Al$_{3}$As$_{2}$Sb (P3m1), (0001) biaxial strain, ε = +1%
functional: GW (G0W0@PBE)
calculated lowest direct bandgap: 1.132 eV

cubic perovskite PbSnO$_{3}$ (Pm$\bar{3}$m)
functional: LAK
G$_{H}$: 92.01 GPa
Young's modulus (Voigt–Reuss–Hill average): 233.3 GPa
stiffness matrix element C11: 291.9 GPa
stiffness matrix element C12: 105.4 GPa
stiffness matrix element C44: 91.18 GPa

RhCoIr$_{2}$ (C2/m)
functional: DFT (PBE)
remark: not the ground state
mean atomic volume: 13.6 Å3/atom

RhCo$_{11}$ (Pmm2), at 20 gigapascals
functional: DFT-LDA
net spin moment: 1.35 Bohr magnetons per atom

Na$_{9}$Pb$_{4}$ (Cmcm)
functional: PET-OMat-S (machine-learned potential)
B$_{0}$: 16 GPa

MoCrO$_{4}$ (Cmm2), ε_[100] = -1%, uniaxial
functional: DFT (PBE)
net spin moment: 0.00 Bohr magnetons per atom

Hg$_{4}$Se$_{3}$S (P$\bar{4}$3m), (001) biaxial strain, ε = -1.2%
functional: DFT (PBEsol)
calculated energy gap: 0.00 eV

Cd6SeSTe4 (P3)
functional: DFT (PBE)
electron band mass: 0.05 m_e

ZrNbN2 (P3m1), +1.5% shear strain between [1-100] and [0001]
functional: DFT-LDA
mean nearest-neighbour (NN) spacing: 2.024 Å
shortest bond length from N to its first coordination sphere: 1.978 Å
longest N bond length in the first coordination shell: 2.120 Å

AgCuNiSn (F$\bar{4}$3m)
functional: DFT-LDA
near-Fermi-level density of states (DOS, window half-width ≈ 0.2 eV): 0.418 states/eV per atom
average Fermi velocity: 7.947 10⁵ m/s

Li$_{2}$MnCl$_{4}$ (Fmmm), +3% equibiaxial strain in (001), other strain components zero
functional: DFT (PBEsol)
maximum site-projected spin moment: 4.562 μ_B

MgZn4O5 (R-3m), -1% biaxial strain in the (0001) plane
functional: rigid-ion Morse (force field)
mean atomic volume: 9.0 Å3/atom